Computed values

bare Ru(0001), reaction Ru(EtCp)2 → C14H17Ru* + H* (by C-H scission; Ru(EtCp)2 = bis(ethylcyclopentadienyl)ruthenium) at a full inhibitor layer of imidazole (bound by imidazole → C3H3N2* + ½ H2; 4.4 per nm²), less one molecule per cell,, 1.57 nm² cell / r2SCAN+rVV10 (remark: not checked against measurements) / apparent activation energy relative to the separated reactants -0.38 eV / ΔE‡ (from the adsorbed state) 0.68 eV / transition-state energy difference between the inhibited and uninhibited surfaces (inhibited − uninhibited, each at its best site) 1.92 eV / reaction energy from the separated reactants to the adsorbed products -0.44 eV
pristine NiAl(110), MoO2Cl2 adsorbed on a full inhibitor layer of butanethiol (bound by BuSH → C4H9S* + ½ H2; 6.5 per nm²), 0.92 nm² cell, gas at 10 Pa / transition-state theory on r2SCAN+rVV10 (remark: not checked against measurements; with estimated vibrations) / base-10 logarithm of the equilibrium fractional coverage of the intact adsorbate at 400 °C, without reactions -8.7
bare Mo(110), MoO2Cl2 adsorbed on a full inhibitor layer of iodoethane (bound by EtI → C2H5* + I*; 2.6 per nm²), 1.54 nm² cell / rev-vdW-DF2//r2SCAN+rVV10 (remark: not checked against measurements; the inhibitors move aside, over an unknown barrier) / non-dissociative adsorption energy (negative if bound) -2.45 eV
p(2×2) asymmetric-dimer structure of clean Ge(100), reaction SiCl4 → SiCl3* + Cl*, 1.28 nm² cell / r2SCAN+rVV10 / zero-point energy difference between the transition state and the separated reactants 0.00 eV